Computed values

Within hybrid DFT (HSE06), Mg on Al's site next to Si on Al's site in θ-Al2O3 in C2/m (charge -1, spin 1/2, on the Al site with 4 O at a mean 1.77 Å and the Al site with 6 O at a mean 1.93 Å, about C1 symmetry, nucleus: Mg with 6 O at 2.00 to 2.13 Å, part of the defect, 3.36 Å from the atom with the most spin) (remark: this charge is never the stable one; the isotropic part lacks core polarization) is found to have a principal ²⁵Mg hyperfine value (smallest in size) of -0.03 MHz, a principal ²⁵Mg hyperfine value (middle in size) of -0.03 MHz and a principal ²⁵Mg hyperfine value (largest in size) of -0.19 MHz.